DFT results

At the PET-OMat-S (machine-learned potential) level, Sc2Ni2Te (space group P-6m2) shows a lowest zone-center optical phonon frequency (negative if imaginary) of 90.15 1/cm.

According to N12, beta-cristobalite SiO2 (space group I-42d) (+1.5% shear strain between [110] and [001]) has a lowest zone-center optical phonon frequency (negative if imaginary) of 70.44 1/cm.

At the DFT (LDA) level, tetragonal magnesium boron nitride (Mg3BN3) (space group No. 123) shows a lowest zone-center optical phonon frequency (negative if imaginary) of 144.1 1/cm.

According to DFT (LDA), Pb3Ge2Si (space group P3m1) has a lowest zone-center optical phonon frequency (negative if imaginary) of 31.38 1/cm.

At the DFT-PBEsol level, orthorhombic GeSi2 (space group No. 74) (+0.5% uniaxial strain along [010]) shows a lowest zone-center optical phonon frequency (negative if imaginary) of 97.57 1/cm, a lattice thermal conductivity (κ_xx + κ_yy + κ_zz)/3 at 300 K of 46.26 W m-1 K-1 and a directionally averaged lattice thermal conductivity at 300 K without isotope scattering of 51.26 W m-1 K-1.

According to hybrid DFT (HSE06), InSnSb (space group P3m1) (-0.75% uniaxial strain along [0001]) has a lowest zone-center optical phonon frequency (negative if imaginary) of 74.49 1/cm.

At the MACE-MPA-0 (machine-learned potential) level, trigonal Ge4PbC3 (space group No. 156) (on the lattice of Ge4SnC3) shows a lowest zone-center optical phonon frequency (negative if imaginary) of 36.01 1/cm.

According to PET-OMat-S (machine-learned potential), trigonal Ti2W4CN5 (space group No. 156) has a lowest zone-center optical phonon frequency (negative if imaginary) of 55.67 1/cm.